(110) surface of tungsten with a 2×1 superstructure of oxygen in threefold hollows at half-monolayer coverage, surface W atom (bonded to 2 O and 10 W, and to N of the adsorbate; 1.1 Å below the adsorbate-free surface's top heavy atom) beside the adsorbed product of the step SiMe3(NMe2) → SiMe3* + NMe2*, surface coverage 0.88 nm⁻² by r²SCAN+rVV10 (remark: the product may have lower forms) -> length of the shortest tungsten–oxygen bond 2.05 Å, longest W–O bond length 2.12 Å, smallest bond length d(W–W) 2.62 Å, maximum bond distance r_max(W–W) 3.23 Å, d(W–N_ads) 2.23 Å